DFT results

We ran r2SCAN+U on trigonal RbLiNpCl6 [P-31c, trigonal] and found that its saturation magnetization is 0.12 T. We ran r2SCAN on monoclinic Zr2Ru4Ga3 [C2/m, monoclinic] and found that its saturation magnetization is 0.027 T and its electron spin polarisation at εF is 51 %. We ran r2SCAN on orthorhombic La11Zn4In9 [Cmmm, orthorhombic] and found that its saturation magnetization is 0.031 T and its electron spin polarisation at εF is -8 %. When CsAg2ReBr8 [P-1] is calculated with r2SCAN+rVV10, the saturation magnetization is 0.088 T and the electron spin polarisation at εF is 42 %.